When Rb3TiSe3 (C2/m) is calculated with r²SCAN+rVV10, the atomic volume is 34.2 Å³/atom.
When YSc3S6 (#11) is calculated with r2SCAN, the V_zz(Y) is 1.15 ×10²¹ V/m² and the η of the EFG at Y is 0.87.
When Ba3CaP2Cl2 (Cm) is calculated with HSE06, the computed band gap is 1.91 eV.
We ran r2SCAN on ScHf3Pd4 (#6) and found that its colour parameter L* is 76, its CIE a* is -1, its yellowness (b*) is 7 and its CIELAB chroma C* is 8.
When EuHAt (P4/nmm) is calculated with r²SCAN+rVV10, the electron eff. mass (ab plane) is 0.60 m0 and the electron effective mass m_e* along the c direction is 0.34 m0.
When Ra2SrNpO6 (#14) is calculated with r²SCAN shifted to the HSE06 gap, the refractive index in the long-wavelength limit is 1.94, the ε_inf is 3.76, the index of refraction n for 589 nm light is 1.97, the optical anisotropy Δn in the long-wavelength limit is 0.010, the birefringence (λ = 589 nm) is 0.011 and the Abbe value is 39.
We ran r2SCAN on YSc3 (P63/mmc) and found that its ratio of absorption cross-section to particle volume for a small sphere suspended in water at wavelengths of 400 to 700 nm is 18 μm²/μm³ and its ratio of absorption cross-section to particle volume for a small sphere suspended in water at wavelengths of 700 to 1350 nm is 6.0 μm²/μm³.
We ran r²SCAN+rVV10 on K2NbBr6 (I4/mmm) and found that its energy above the convex hull is 12 meV atom⁻¹, its E_coh is 3.43 eV/atom and its calculated density is 3.84 g/cm3.
When MgTa5C6 (#12) is calculated with r2SCAN, the C44 is 239 GPa, the C55 is 237 GPa, the C66 is 223 GPa, the C15 is -27.7 GPa, the C25 is 32.4 GPa and the C35 is -1.5 GPa.
When ordered ScIn0.5Ga0.5 (#51) is calculated with r2SCAN, the ΔE_f is -0.55 eV/atom.
When C6H12CaO12S2 (P-1) is calculated with r²SCAN+rVV10, the shortest H–O distance is 0.97 Å, the shortest H–C distance is 1.08 Å, the shortest C–O distance is 1.34 Å, the minimum C–C interatomic distance is 1.38 Å, the shortest O–S distance is 1.46 Å and the shortest Ca–O distance is 2.29 Å.
When K2ZrNb6Cl18 (#148) is calculated with r2SCAN, the average K Bader charge is 0.90 e, the average Zr Bader charge is 2.13 e, the average Nb Bader charge is 1.32 e and the average Cl Bader charge is -0.66 e.
When SrPt3Bi3 (#176) is calculated with r²SCAN+rVV10, the atomic volume is 25.3 Å³/atom.
We ran r²SCAN+U on ordered Rb0.5K1.5MnF6 (#115) and found that its energy above the convex hull is 6 meV atom⁻¹ and its calculated density is 3.23 g/cm3.
We ran r²SCAN+rVV10 on C8H3Cl3N2O2 (P-1) and found that its ΔE_f is -0.24 eV/atom.
When Fr2NaAmI6 (Fm-3m) is calculated with r²SCAN+rVV10, the mean Fr Bader volume is 49.3 Å3, the mean Na Bader volume is 9.3 Å3, the mean Am Bader volume is 21.7 Å3 and the mean I Bader volume is 54.4 Å3.
When PdGeF6 (#148) is calculated with r²SCAN shifted to the HSE06 gap, the absorption threshold for vertical transitions at α = 1 μm⁻¹ is 4.38 eV, the computed absorption edge offset above E_g is 0.05 eV, the absorption threshold for vertical transitions at α = 10 μm⁻¹ is 5.29 eV, the direct contribution to the absorption coefficient at 589 nm is 0.00 per μm and the maximum theoretical PV efficiency for a 0.5-micrometer-thick absorber (direct absorption only) is 0.0 %.
When Ca2MnCr2O8·2H2O (#2) is calculated with r²SCAN+U, the conduction-band density-of-states effective mass is 13 m0, the effective density of states at the conduction band edge at 300 K is 1.2e+21 cm⁻³, the spacing of the two lowest conduction bands in the spin channel of the CBM is 0.02 eV, the hole mass is 13 m0, the density of states effective mass of holes is 15 m0 and the VB effective density of states at 300 K is 1.5e+21 cm⁻³.
When TlBaLaBr6 (#163) is calculated with r²SCAN+rVV10, the average Tl Bader charge is 0.73 e, the average Ba Bader charge is 1.58 e, the average La Bader charge is 2.02 e and the average Br Bader charge is -0.72 e.
When Tl4PbSe3 (#140) is calculated with r²SCAN+rVV10, the atomic volume is 28.2 Å³/atom.
When ScCuSb2 (#129) is calculated with r2SCAN, the ΔE_f is -0.50 eV/atom.
We ran r2SCAN on Sr2Au4Zn3Bi (#115) and found that its computed band gap including spin-orbit coupling is 0.00 eV.
When Pr3OsI3 (#11) is calculated with r²SCAN+rVV10, the conduction-band density-of-states effective mass is 2.0 m0, the effective density of states at the conduction band edge at 300 K is 6.9e+19 cm⁻³, the energy separation between the two lowest conduction bands is 0.06 eV, the hole mass is 0.63 m0, the density of states effective mass of holes is 2.3 m0 and the VB effective density of states at 300 K is 8.8e+19 cm⁻³.
When Ag3Ga (#59) is calculated with r2SCAN, the ρλ figure of merit along the worst transport axis is 11.0 ×10⁻¹⁶ Ω m².
We ran r2SCAN on Nb4Ru5In (P4/mmm) and found that its interband ε_2 at 3 eV is 28 and its interband ε_2 at 5 eV is 16.
When ordered Hg0.2Cd0.8O (#87) is calculated with r2SCAN, the interband absorption edge is 0.48 eV, the opaque-surface solar absorptance α_sol is 79 %, the daylight transmission at 10 nm thickness is 67 %, the spectral width of the hyperbolic regime is 0.00 eV and the average interband contribution to Im(ε) in the 800–2500 nm range is 0.23.
When Ba2Co4Ge3As (#38) is calculated with r2SCAN, the atomic volume is 20.3 Å³/atom.
We ran r2SCAN on YPtIn5 (#123) and found that its Y 4d partial density of states at the Fermi level per eV per Y atom is 0.53, its Pt 5d partial density of states at the Fermi level per eV per Pt atom is 0.23, its In 5s partial density of states at the Fermi level per eV per In atom is 0.092 and its In 5p partial density of states at the Fermi level per eV per In atom is 0.26.
When ZrIrPd2 (#123) is calculated with r2SCAN, the C11 is 322 GPa, the C12 is 182 GPa, the C13 is 155 GPa, the C33 is 319 GPa, the C44 is 119 GPa and the C66 is 125 GPa.
When Na3Mg2IrO6 (#12) is calculated with r2SCAN, the effective mass of electrons along the crystallographic a axis is 1.6 m0 and the effective electron mass in the b direction is 2.3 m0.
When KNiFe2Br8 (P1) is calculated with r²SCAN+U+rVV10, the energy above the convex hull is 85 meV atom⁻¹ and the calculated density is 3.95 g/cm3.
We ran r2SCAN on Cs2LiPuF6 (#225) and found that its m(Pu) is 4.37 μB.